compound	space group	system	method	remark	result
4H-silicon carbide	-	pair made of the C vacancy and a F-on-C substitution, C(k) and C(k) sites, total magnetization 1 μ_B (q = +2) and 0 μ_B (q = +1), metastable structure at q = +1	HISS	this method missed its lab check	(+2/+1) charge transition level above the VBM 1.67 eV; (+2/+1) charge transition level below the CBM 2.01 eV
Zn2SnO4	P4122	Pd on Sn's site	DFT-HSE06	less sure for a partly filled d or f shell; a charge may not be stable; the host's gap may be too narrow	(+1/0) charge transition level above the VBM 0.28 eV; (+1/0) charge transition level below the CBM 3.03 eV
alpha-alumina	-	Ni-on-Al substitution, net spin moment: 1 μB for charge 0, 2 μB for charge -1	DFT-HSE06	-	(0/-1) charge transition level above the VBM 2.18 eV; (0/-1) charge transition level below the CBM 5.93 eV
cubic yttrium oxide	-	pair made of a Ge-on-Y substitution and a Ca-on-Y substitution, lowest-energy configuration for each charge state	DFT-HSE06	not checked against measurements	(+2/+1) charge transition level above the VBM 0.53 eV; pressure coefficient of ε(+2/+1) − E_V -22 meV/GPa; ∂(E_CBM − ε(+2/+1))/∂P 51 meV/GPa